Computed values

the reaction Hf(NH2)CpCl2* → Hf(NH2)Cl2* + (Cp)* on Hf/N-terminated HfN(100) was studied in r²SCAN+rVV10//rev-vdW-DF2 (remark: this method puts whole depositions too far uphill), where its reaction energy with each species adsorbed separately equals 0.48 eV.
Within rev-vdW-DF2//r²SCAN+rVV10, the reaction N-H* + N-B(NH2)2* → (N)2B(NH2)* + NH3 (condensation; following N-H* + BCl3 → N-BCl2* + HCl and then N-BCl2* + NH3 → N-BCl(NH2)* + HCl and then N-BCl(NH2)* + NH3 → N-B(NH2)2* + HCl; the grafted B is bonded to one NH of the surface) on β-Si3N4(0001) with 6.0 NH2 and 6.0 NH per nm² (1.50 nm² cell) (remark: not checked against measurements) is found to have a reaction energy to the separated products of 1.01 eV and a reaction energy to the adsorbed products, before desorption of 1.14 eV.
Within r²SCAN+rVV10//rev-vdW-DF2, cyclo[CH(SiI)CHCHCHCH]* → cyclo[CH(Si)CHCHCHCH]* + I* on the Si-terminated ZrSi2(021) surface (axes c < a < b) (remark: not checked against measurements) is found to have a reaction energy with each species adsorbed separately of -0.92 eV.
Within optB88-vdW//rev-vdW-DF2, the reaction H2* → 2 H* on Si-terminated CoSi2(111) precovered with 10.8 H per nm² (1.12 nm² cell) (remark: not checked against measurements) is found to have a reaction energy with each species adsorbed separately of -0.55 eV.
Al–CH3CH(CH2)CH3 bond scission in Al(CH3CH(CH2)CH3)3* giving Al(CH3CH(CH2)CH3)2* + CH3CH(CH2)CH3* on Al-terminated RuAl(100) was studied in optB88-vdW//rev-vdW-DF2 (remark: this method puts whole depositions too far uphill), where its reaction energy with each species adsorbed separately equals 0.06 eV.
Within rev-vdW-DF2//r²SCAN+rVV10, the reaction GeCl3* → GeCl2* + Cl* (decomposition of an adsorbed fragment; the group's Cl moves to a surface Ge atom that is two bonds from its site, and its Ge atom bonds to a surface Ge atom that is two bonds from its site) at the two atoms of one dimer (Ge-GeCl3 and Ge-Cl) on otherwise uncovered germanium (001) surface with 2×1 periodicity (2.56 nm² cell) (remark: not checked against measurements; a state with two lone dangling bonds may have a lower, spin-polarized form; other bonds change too) is found to have an E_rxn of 0.16 eV.
the reaction cyclo[C(CH2CH3)CH2CH2CHCH]* → EtCpH* + H* on Al-terminated NiAl(100) (EtCpH: 1-ethylcyclopentadiene) was studied in optB88-vdW//rev-vdW-DF2 (remark: not checked against measurements), where its reaction energy with each species adsorbed separately equals -0.52 eV.
Within RPBE//rev-vdW-DF2, the reaction Ti(CH3NCH2)(N(CH3)2)Cl2* → Ti(N(CH3)2)Cl2* + CH3NCH2* on Si-terminated C49-TiSi2(021) (axes a < c < b) (remark: this method puts whole depositions too far uphill) is found to have a reaction energy with each species adsorbed separately of -0.22 eV.